Simulation summary

| Crystal | Space group | System | Theory | Remark | Result |
|---|---|---|---|---|---|
| tetragonal Nd₂Ti₂O₅S₂ | I4/mmm | N substituting for S (N_S), in the growth limit that most favours this defect | r²SCAN with HSE06 band edges | further charges may be stable | formation energy at the VBM for charge state 0 3.34 eV; formation energy at the VBM for charge state -1 3.55 eV |
| orthorhombic Cu₃NbSe₂S₂ | Cmm2 | W substituting for Nb (W_Nb) | DD-RSH-CAM | further charges may be stable | (+1/0) CTL above the VBM 1.69 eV; (+1/0) CTL below the CBM 1.09 eV; (0/-1) CTL above the VBM 2.60 eV; (0/-1) CTL below the CBM 0.18 eV |